Relaxed structures from a DFT study of interstitial Na at the threading edge (a-type) dislocation in GaN (P63mc)

They can include metastable forms and reference structures, such as a clean host or a free molecule. Learned potentials proposed many of the starting structures, and made any amorphous part.

The defect in the dipole's cell (Ga340N340Na, charge -1), relaxed in r2SCAN:
681
Lattice="27.1075 0 -0.0001 1.6682 27.6389 -0.0003 0 0 10.3674" pbc="T T T"
Ga 19.434 0.176 0.007
Ga 22.788 0.173 0.002
Ga 16.028 0.358 0.011
Ga 26.209 0.36 0.002
Ga 12.643 0.548 0.006
Ga 2.515 0.553 0.003
Ga 5.909 0.71 0.003
Ga 9.263 0.711 0.004
Ga 17.811 2.947 0.003
Ga 21.123 2.888 0.002
Ga 24.441 2.937 0
Ga 0.712 3.095 0.001
Ga 14.45 3.112 0.004
Ga 4.133 3.297 0.002
Ga 11.046 3.319 0.002
Ga 7.594 3.476 0.004
Ga 19.515 5.637 0
Ga 22.761 5.626 0
Ga 18.035 8.441 0.002
Ga 21.156 8.382 0.001
Ga 24.288 8.406 0.001
Ga 27.398 8.517 0.002
Ga 14.95 8.579 0.002
Ga 3.327 8.726 0.001
Ga 11.941 8.789 0
Ga 19.638 11.191 0.002
Ga 22.705 11.161 0.001
Ga 25.765 11.243 0.001
Ga 16.604 11.326 0.002
Ga 1.665 11.444 -0.001
Ga 13.616 11.531 -0.001
Ga 24.225 13.96 0
Ga 18.162 14.065 0.001
Ga 12.211 14.509 0
Ga 9.175 14.633 -0.001
Ga 13.761 17.243 0.003
Ga 4.57 17.333 0
Ga 7.643 17.406 0.001
Ga 10.72 17.373 0.003
Ga 18.419 19.781 0.009
Ga 15.393 19.973 0.006
Ga 12.315 20.109 0.004
Ga 6.073 20.152 0.001
Ga 9.2 20.171 0.003
Ga 17.257 22.638 0.003
Ga 14.05 22.807 0.003
Ga 7.615 22.917 0.001
Ga 10.834 22.901 0.002
Ga 22.768 25.011 0.016
Ga 19.245 25.27 0.022
Ga 26.284 25.257 -0.001
Ga 15.879 25.424 0.006
Ga 2.586 25.458 -0.001
Ga 5.936 25.601 0.001
Ga 9.243 25.646 0.002
Ga 12.545 25.583 0.003
Ga 21.252 19.113 0.181
Ga 20.23 22.65 0.201
N 27.401 8.528 1.949
N 14.944 8.594 1.95
N 3.333 8.745 1.941
N 11.929 8.81 1.939
N 6.159 9.153 1.894
N 9.114 9.197 1.889
N 19.644 11.205 1.942
N 22.704 11.174 1.941
N 16.612 11.345 1.944
N 25.756 11.259 1.941
N 1.654 11.464 1.939
N 13.621 11.552 1.941
N 4.586 11.778 1.926
N 10.689 11.83 1.925
N 7.632 11.926 1.921
N 21.184 13.955 1.93
N 24.213 13.986 1.931
N 18.178 14.093 1.937
N 27.203 14.187 1.934
N 15.199 14.309 1.94
N 3.059 14.463 1.935
N 12.224 14.529 1.937
N 6.097 14.628 1.934
N 9.178 14.648 1.935
N 22.704 16.694 1.917
N 19.717 16.82 1.925
N 25.668 16.889 1.92
N 16.761 17.065 1.937
N 1.524 17.175 1.935
N 4.56 17.347 1.939
N 13.767 17.262 1.942
N 7.64 17.416 1.941
N 10.723 17.386 1.942
N 21.276 19.526 1.925
N 24.099 19.549 1.875
N 18.387 19.806 1.929
N 27.022 19.882 1.926
N 15.377 19.991 1.943
N 2.968 20.059 1.939
N 12.307 20.119 1.947
N 6.073 20.156 1.945
N 9.197 20.176 1.947
N 25.019 22.493 1.912
N 17.252 22.632 1.945
N 28.275 22.703 1.94
N 4.394 22.841 1.949
N 19.437 0.146 1.975
N 22.789 0.145 1.972
N 16.031 0.326 1.972
N 26.212 0.326 1.964
N 2.515 0.521 1.965
N 12.64 0.521 1.969
N 5.907 0.691 1.971
N 9.259 0.694 1.972
N 17.812 2.925 1.968
N 21.123 2.87 1.966
N 24.44 2.913 1.965
N 0.714 3.065 1.965
N 14.448 3.086 1.968
N 4.132 3.264 1.97
N 11.044 3.289 1.972
N 7.591 3.468 1.984
N 19.514 5.629 1.961
N 22.762 5.617 1.96
N 16.252 5.72 1.963
N 26.034 5.686 1.961
N 2.257 5.844 1.965
N 12.936 5.891 1.967
N 5.676 6.117 1.977
N 9.522 6.168 1.976
N 18.033 8.45 1.951
N 21.157 8.386 1.951
N 24.289 8.411 1.95
N 20.42 22.469 1.984
N 14.035 22.803 1.953
N 7.614 22.91 1.954
N 10.826 22.897 1.955
N 22.786 24.967 1.986
N 19.26 25.215 1.981
N 26.296 25.225 1.962
N 2.592 25.431 1.958
N 15.872 25.402 1.965
N 5.936 25.581 1.961
N 9.239 25.632 1.963
N 12.538 25.569 1.964
Ga 19.458 2 2.597
Ga 22.782 2 2.595
Ga 16.094 2.158 2.6
Ga 26.161 2.16 2.595
Ga 2.462 2.353 2.598
Ga 12.706 2.357 2.6
Ga 5.892 2.543 2.602
Ga 9.291 2.549 2.602
Ga 21.133 4.714 2.595
Ga 17.863 4.768 2.595
Ga 24.409 4.756 2.594
Ga 0.626 4.896 2.595
Ga 14.553 4.919 2.596
Ga 4.021 5.094 2.601
Ga 11.169 5.123 2.601
Ga 7.585 5.327 2.638
Ga 19.575 7.471 2.596
Ga 22.73 7.458 2.595
Ga 25.884 7.524 2.596
Ga 16.438 7.559 2.597
Ga 1.9 7.665 2.597
Ga 13.343 7.712 2.597
Ga 4.93 7.876 2.598
Ga 10.341 7.921 2.596
Ga 21.165 10.224 2.595
Ga 24.253 10.247 2.594
Ga 18.088 10.29 2.596
Ga 15.05 10.437 2.595
Ga 27.32 10.366 2.595
Ga 3.225 10.582 2.592
Ga 12.058 10.648 2.591
Ga 6.144 10.945 2.592
Ga 9.141 10.98 2.59
Ga 19.647 13.038 2.592
Ga 22.703 13.002 2.591
Ga 25.758 13.09 2.591
Ga 16.63 13.187 2.593
Ga 1.655 13.301 2.589
Ga 13.646 13.396 2.591
Ga 4.619 13.59 2.592
Ga 10.674 13.638 2.593
Ga 7.643 13.722 2.593
Ga 21.176 15.776 2.585
Ga 24.226 15.802 2.59
Ga 18.179 15.932 2.594
Ga 27.224 16.017 2.585
Ga 15.211 16.155 2.591
Ga 3.086 16.289 2.59
Ga 6.116 16.444 2.593
Ga 12.217 16.355 2.594
Ga 9.177 16.464 2.594
Ga 22.666 18.501 2.612
Ga 19.77 18.669 2.626
Ga 25.65 18.701 2.575
Ga 16.835 18.912 2.591
Ga 1.492 19.009 2.587
Ga 13.814 19.097 2.595
Ga 4.545 19.174 2.59
Ga 7.641 19.242 2.593
Ga 10.741 19.214 2.594
Ga 18.82 21.597 2.622
Ga 26.753 21.698 2.574
Ga 15.604 21.817 2.589
Ga 2.822 21.884 2.582
Ga 12.41 21.949 2.59
Ga 6.022 21.986 2.588
Ga 9.218 22.007 2.591
Ga 24.62 24.287 2.592
Ga 17.513 24.445 2.591
Ga 28.056 24.519 2.585
Ga 14.168 24.631 2.592
Ga 4.3 24.67 2.588
Ga 7.599 24.744 2.591
Ga 10.876 24.731 2.592
Ga 22.771 26.856 2.598
Ga 19.357 27.029 2.61
Ga 26.209 27.058 2.591
Ga 15.961 27.23 2.597
Ga 2.52 27.259 2.592
Ga 5.911 27.42 2.593
Ga 12.586 27.408 2.595
Ga 9.252 27.475 2.595
Ga 7.65 8.441 2.72
Ga 23.846 21.218 2.692
Ga 20.932 24.162 2.657
N 19.578 7.468 4.543
N 22.73 7.458 4.543
N 25.879 7.524 4.541
N 16.448 7.553 4.542
N 1.884 7.659 4.536
N 13.366 7.697 4.536
N 4.901 7.853 4.526
N 10.38 7.892 4.524
N 7.656 8.15 4.514
N 21.165 10.211 4.536
N 24.258 10.236 4.536
N 18.084 10.273 4.537
N 15.045 10.415 4.536
N 27.328 10.351 4.534
N 3.238 10.562 4.53
N 12.051 10.626 4.53
N 6.162 10.901 4.509
N 9.129 10.939 4.506
N 19.64 13.016 4.529
N 22.708 12.985 4.527
N 25.77 13.075 4.528
N 16.617 13.162 4.533
N 1.677 13.277 4.529
N 13.629 13.369 4.533
N 4.639 13.564 4.524
N 10.66 13.613 4.524
N 7.646 13.699 4.52
N 21.174 15.749 4.513
N 24.228 15.796 4.518
N 18.169 15.903 4.528
N 27.245 15.992 4.522
N 15.193 16.123 4.533
N 3.105 16.267 4.528
N 12.202 16.333 4.533
N 6.125 16.427 4.529
N 9.172 16.447 4.531
N 22.647 18.509 4.51
N 19.761 18.624 4.53
N 25.664 18.681 4.501
N 16.807 18.874 4.53
N 1.503 18.99 4.528
N 13.799 19.077 4.538
N 4.552 19.162 4.534
N 7.641 19.232 4.537
N 10.734 19.202 4.539
N 23.762 21.304 4.509
N 18.699 21.593 4.544
N 26.776 21.704 4.527
N 15.567 21.816 4.545
N 2.836 21.886 4.537
N 12.396 21.949 4.546
N 6.025 21.988 4.543
N 9.215 22.009 4.545
N 19.456 2.021 4.562
N 22.787 2.026 4.56
N 16.098 2.178 4.561
N 26.165 2.196 4.556
N 2.464 2.39 4.56
N 12.705 2.388 4.563
N 5.893 2.568 4.57
N 9.289 2.572 4.571
N 21.135 4.727 4.553
N 17.865 4.782 4.554
N 24.41 4.775 4.552
N 0.623 4.922 4.553
N 14.56 4.935 4.555
N 4.018 5.123 4.563
N 11.173 5.148 4.564
N 7.588 5.337 4.596
N 20.982 24.166 4.599
N 24.639 24.326 4.558
N 17.509 24.482 4.557
N 28.06 24.546 4.55
N 4.301 24.69 4.551
N 10.873 24.747 4.554
N 14.164 24.653 4.556
N 7.599 24.76 4.552
N 22.779 26.884 4.572
N 19.368 27.033 4.572
N 26.217 27.102 4.555
N 2.524 27.297 4.554
N 15.959 27.266 4.56
N 5.913 27.447 4.558
N 12.582 27.435 4.561
N 9.251 27.497 4.56
Ga 24.075 19.56 5.142
Ga 25.039 22.498 5.138
Ga 19.431 0.157 5.186
Ga 22.786 0.168 5.184
Ga 16.045 0.33 5.189
Ga 26.211 0.363 5.185
Ga 12.645 0.546 5.188
Ga 2.516 0.555 5.186
Ga 5.909 0.711 5.187
Ga 9.264 0.712 5.188
Ga 17.812 2.941 5.186
Ga 21.121 2.883 5.184
Ga 24.44 2.936 5.184
Ga 0.712 3.097 5.185
Ga 14.454 3.104 5.186
Ga 4.133 3.298 5.186
Ga 11.048 3.318 5.186
Ga 7.594 3.476 5.187
Ga 19.515 5.636 5.184
Ga 22.76 5.626 5.183
Ga 16.258 5.727 5.182
Ga 26.029 5.699 5.181
Ga 2.25 5.859 5.178
Ga 12.947 5.899 5.177
Ga 5.68 6.141 5.174
Ga 9.522 6.198 5.172
Ga 18.036 8.443 5.185
Ga 21.156 8.383 5.185
Ga 24.287 8.408 5.185
Ga 27.397 8.52 5.185
Ga 14.952 8.579 5.185
Ga 3.327 8.726 5.185
Ga 11.942 8.788 5.183
Ga 6.196 9.098 5.166
Ga 9.091 9.143 5.161
Ga 19.64 11.197 5.184
Ga 22.704 11.168 5.184
Ga 16.607 11.331 5.184
Ga 25.76 11.251 5.183
Ga 1.665 11.445 5.182
Ga 13.616 11.531 5.183
Ga 4.609 11.75 5.179
Ga 10.674 11.803 5.179
Ga 7.637 11.902 5.177
Ga 21.18 13.954 5.18
Ga 24.212 13.987 5.179
Ga 18.173 14.085 5.181
Ga 27.217 14.168 5.179
Ga 15.19 14.288 5.182
Ga 3.079 14.44 5.181
Ga 12.212 14.508 5.184
Ga 6.108 14.611 5.182
Ga 9.176 14.632 5.183
Ga 22.674 16.731 5.17
Ga 19.729 16.836 5.176
Ga 25.672 16.875 5.169
Ga 16.76 17.045 5.18
Ga 1.534 17.154 5.177
Ga 13.764 17.243 5.184
Ga 4.569 17.333 5.183
Ga 7.643 17.405 5.185
Ga 10.721 17.373 5.186
Ga 18.399 19.785 5.174
Ga 21.264 19.763 5.197
Ga 27.012 19.867 5.165
Ga 2.967 20.05 5.18
Ga 15.387 19.979 5.183
Ga 12.311 20.111 5.187
Ga 6.075 20.152 5.184
Ga 9.199 20.172 5.186
Ga 20.613 22.143 5.214
Ga 17.253 22.642 5.179
Ga 28.285 22.713 5.166
Ga 14.036 22.808 5.184
Ga 4.398 22.851 5.18
Ga 7.616 22.917 5.184
Ga 10.828 22.903 5.185
Ga 22.755 24.977 5.194
Ga 19.306 25.149 5.196
Ga 26.291 25.265 5.182
Ga 15.888 25.422 5.185
Ga 2.591 25.463 5.182
Ga 5.938 25.603 5.184
Ga 9.243 25.648 5.186
Ga 12.545 25.585 5.186
N 26.214 0.329 7.148
N 2.516 0.523 7.149
N 21.124 2.871 7.149
N 24.44 2.913 7.149
N 0.714 3.065 7.148
N 19.514 5.629 7.144
N 22.762 5.616 7.143
N 16.252 5.72 7.147
N 26.034 5.685 7.145
N 2.257 5.844 7.149
N 12.935 5.893 7.15
N 18.033 8.448 7.135
N 21.157 8.385 7.134
N 24.29 8.409 7.133
N 27.402 8.526 7.132
N 14.943 8.593 7.133
N 3.334 8.744 7.125
N 11.929 8.811 7.122
N 6.16 9.152 7.078
N 9.114 9.197 7.072
N 19.643 11.202 7.126
N 22.705 11.169 7.124
N 16.611 11.343 7.127
N 25.758 11.254 7.123
N 1.656 11.46 7.123
N 13.621 11.552 7.125
N 4.587 11.777 7.11
N 10.688 11.83 7.108
N 7.632 11.925 7.104
N 21.184 13.946 7.114
N 24.218 13.972 7.111
N 18.176 14.086 7.119
N 27.208 14.178 7.118
N 15.199 14.309 7.125
N 3.061 14.461 7.118
N 12.223 14.529 7.121
N 6.098 14.627 7.117
N 9.178 14.647 7.118
N 22.713 16.658 7.09
N 19.715 16.796 7.107
N 25.683 16.867 7.103
N 16.76 17.068 7.124
N 1.529 17.172 7.118
N 4.563 17.347 7.122
N 13.766 17.261 7.125
N 7.641 17.415 7.125
N 10.722 17.385 7.126
N 21.297 19.496 7.103
N 24.144 19.494 7.059
N 18.381 19.815 7.119
N 27.038 19.881 7.111
N 15.374 19.991 7.126
N 2.977 20.061 7.122
N 12.306 20.119 7.131
N 6.077 20.157 7.129
N 9.197 20.176 7.131
N 20.368 22.511 7.092
N 25.12 22.522 7.093
N 17.209 22.656 7.138
N 28.314 22.715 7.121
N 4.406 22.844 7.133
N 14.022 22.807 7.139
N 7.616 22.911 7.137
N 10.823 22.898 7.139
N 26.301 25.234 7.148
N 2.597 25.437 7.142
N 15.864 25.412 7.148
N 5.938 25.583 7.145
N 9.239 25.633 7.147
N 12.536 25.571 7.147
N 19.437 0.148 7.158
N 22.79 0.146 7.156
N 16.024 0.335 7.153
N 12.637 0.525 7.153
N 5.907 0.692 7.155
N 9.258 0.695 7.156
N 17.812 2.926 7.152
N 14.445 3.089 7.151
N 4.133 3.265 7.153
N 11.043 3.29 7.155
N 7.591 3.469 7.168
N 5.677 6.117 7.16
N 9.522 6.168 7.16
N 22.782 24.965 7.173
N 19.237 25.238 7.157
Ga 22.664 18.458 7.713
Ga 19.787 18.645 7.708
Ga 18.783 21.651 7.694
Ga 20.864 24.188 7.74
Ga 19.46 2.002 7.778
Ga 22.782 2.001 7.777
Ga 16.091 2.164 7.779
Ga 26.162 2.162 7.778
Ga 2.462 2.355 7.782
Ga 12.704 2.36 7.783
Ga 5.892 2.544 7.785
Ga 9.29 2.55 7.785
Ga 21.134 4.714 7.778
Ga 17.863 4.769 7.778
Ga 24.41 4.756 7.777
Ga 0.627 4.896 7.779
Ga 14.551 4.921 7.779
Ga 4.021 5.094 7.785
Ga 11.168 5.124 7.784
Ga 7.584 5.327 7.822
Ga 19.575 7.471 7.779
Ga 22.73 7.457 7.779
Ga 25.884 7.523 7.779
Ga 16.438 7.559 7.78
Ga 1.9 7.664 7.781
Ga 13.343 7.712 7.781
Ga 4.931 7.876 7.782
Ga 10.341 7.921 7.78
Ga 21.165 10.222 7.777
Ga 24.254 10.245 7.777
Ga 18.087 10.288 7.779
Ga 15.05 10.436 7.778
Ga 27.322 10.362 7.778
Ga 3.227 10.58 7.776
Ga 12.058 10.649 7.775
Ga 6.145 10.945 7.775
Ga 9.141 10.98 7.774
Ga 19.645 13.033 7.772
Ga 22.705 12.996 7.771
Ga 25.762 13.081 7.772
Ga 16.628 13.184 7.774
Ga 1.66 13.296 7.773
Ga 13.646 13.396 7.775
Ga 4.621 13.589 7.776
Ga 10.674 13.638 7.777
Ga 7.644 13.722 7.776
Ga 21.178 15.765 7.76
Ga 24.237 15.784 7.76
Ga 18.173 15.923 7.762
Ga 27.238 16.004 7.769
Ga 15.21 16.156 7.773
Ga 3.091 16.287 7.773
Ga 6.118 16.443 7.777
Ga 12.216 16.355 7.777
Ga 9.177 16.464 7.778
Ga 25.689 18.665 7.764
Ga 16.837 18.917 7.771
Ga 1.507 19.006 7.768
Ga 13.812 19.096 7.775
Ga 4.551 19.173 7.774
Ga 7.643 19.241 7.776
Ga 10.741 19.213 7.777
Ga 24.079 21.171 7.825
Ga 26.826 21.705 7.765
Ga 15.584 21.818 7.764
Ga 2.844 21.885 7.77
Ga 12.404 21.949 7.774
Ga 6.029 21.986 7.773
Ga 9.218 22.007 7.775
Ga 24.625 24.297 7.772
Ga 17.502 24.463 7.763
Ga 28.062 24.527 7.768
Ga 14.165 24.635 7.772
Ga 4.303 24.672 7.772
Ga 7.6 24.745 7.775
Ga 10.875 24.732 7.775
Ga 22.77 26.855 7.774
Ga 19.349 27.048 7.77
Ga 26.211 27.063 7.775
Ga 15.957 27.238 7.778
Ga 2.522 27.263 7.776
Ga 5.912 27.421 7.777
Ga 12.585 27.41 7.779
Ga 9.252 27.476 7.779
Ga 7.65 8.44 7.904
Na 21.479 21.227 8.533
N 23.639 21.299 9.62
N 19.458 2.031 9.745
N 22.787 2.028 9.743
N 16.092 2.194 9.743
N 26.164 2.194 9.74
N 2.463 2.388 9.744
N 12.704 2.389 9.747
N 21.135 4.729 9.737
N 17.865 4.786 9.738
N 24.411 4.774 9.736
N 0.623 4.92 9.737
N 14.558 4.94 9.739
N 4.018 5.122 9.746
N 11.172 5.148 9.747
N 19.578 7.469 9.727
N 22.73 7.458 9.726
N 25.879 7.522 9.724
N 16.446 7.554 9.725
N 1.885 7.657 9.719
N 13.364 7.698 9.719
N 4.901 7.853 9.71
N 10.38 7.893 9.707
N 7.656 8.15 9.698
N 21.165 10.209 9.72
N 24.26 10.233 9.719
N 18.082 10.271 9.721
N 27.331 10.347 9.718
N 15.042 10.414 9.72
N 3.238 10.561 9.714
N 12.05 10.627 9.714
N 6.162 10.901 9.693
N 9.129 10.939 9.69
N 19.635 13.009 9.712
N 22.712 12.978 9.71
N 25.781 13.063 9.711
N 16.609 13.155 9.715
N 1.679 13.278 9.713
N 13.628 13.37 9.717
N 4.64 13.564 9.707
N 10.659 13.614 9.708
N 7.646 13.699 9.704
N 21.175 15.733 9.698
N 24.262 15.761 9.694
N 18.142 15.882 9.702
N 27.248 15.996 9.707
N 15.191 16.129 9.716
N 3.106 16.268 9.712
N 12.201 16.334 9.716
N 6.125 16.427 9.713
N 9.172 16.448 9.714
N 22.717 18.413 9.651
N 19.719 18.574 9.662
N 25.649 18.692 9.692
N 16.83 18.89 9.716
N 1.498 18.991 9.711
N 13.807 19.078 9.721
N 4.549 19.163 9.718
N 7.641 19.233 9.721
N 10.737 19.202 9.722
N 18.836 21.603 9.704
N 26.724 21.7 9.718
N 15.602 21.81 9.727
N 2.817 21.886 9.725
N 12.409 21.948 9.731
N 6.021 21.988 9.728
N 9.217 22.009 9.73
N 20.939 24.249 9.739
N 24.617 24.318 9.74
N 17.512 24.48 9.741
N 28.052 24.54 9.733
N 14.166 24.65 9.738
N 4.298 24.689 9.734
N 10.874 24.745 9.737
N 7.599 24.759 9.736
N 19.357 27.087 9.743
N 26.213 27.096 9.741
N 2.522 27.293 9.739
N 15.958 27.266 9.745
N 5.912 27.446 9.742
N 12.583 27.433 9.745
N 9.251 27.496 9.744
N 5.893 2.567 9.754
N 9.288 2.571 9.755
N 7.587 5.336 9.78
N 22.774 26.894 9.753
Ga 6.196 9.098 10.349
Ga 9.09 9.143 10.345
Ga 24.056 19.568 10.332
Ga 24.958 22.482 10.333
Ga 16.257 5.729 10.366
Ga 26.03 5.698 10.365
Ga 2.25 5.858 10.362
Ga 12.945 5.901 10.361
Ga 5.68 6.141 10.358
Ga 9.521 6.198 10.356
Ga 4.609 11.751 10.363
Ga 10.674 11.803 10.363
Ga 7.636 11.902 10.361
Ga 21.179 13.932 10.366
Ga 27.219 14.168 10.364
Ga 15.188 14.289 10.366
Ga 3.08 14.441 10.365
Ga 6.109 14.612 10.366
Ga 22.719 16.634 10.365
Ga 19.689 16.752 10.365
Ga 25.677 16.877 10.358
Ga 16.754 17.049 10.366
Ga 1.537 17.155 10.363
Ga 27.008 19.865 10.356
Ga 2.963 20.049 10.366
Ga 28.256 22.708 10.358
Ga 4.389 22.85 10.366
